At the r2SCAN+rVV10 level, the hexagonal Hf(0001)/cubic YIr$_{2}$(111) interface shows a work of separation per unit area of 4.19 J/m^2, a minimum interfacial distance of 2.66 Å and a work function difference (Hf minus YIr$_{2}$) of 1.23 eV.
According to r2SCAN+rVV10, the cubic LuIr$_{2}$(111)/monoclinic NbAs$_{2}$(10$\bar{1}$) interface has a work of separation per unit area of 2.87 J/m^2, a minimum interfacial distance of 2.36 Å and a work function difference (LuIr$_{2}$ minus NbAs$_{2}$) of -1.17 eV.
According to r2SCAN+rVV10, the orthorhombic Cd$_{2}$GeAs$_{4}$(001)/cubic BaS(100) interface has a work of separation per unit area of 0.39 J/m^2, a minimum interfacial distance of 2.59 Å and an interface dipole Δ of 1.14 eV.
At the r2SCAN+rVV10 level, the rhombohedral La$_{4}$Ti$_{3}$O$_{12}$(10$\bar{1}$4)/TiO$_{2}$(112) (I4$_{1}$/amd) interface shows a work of separation per unit area of 1.51 J/m^2, a minimum interfacial distance of 1.87 Å and an interface dipole Δ of -1.80 eV.